We ran PBE on Mg₄As₂S (P3m1, No. 156) (P3m1 site ordering, fraction of unlike pairs = 50%) and found that its energy per atom referenced to the P6̄m2-ordered phase with 100% unlike pairs is 71.39 meV/atom.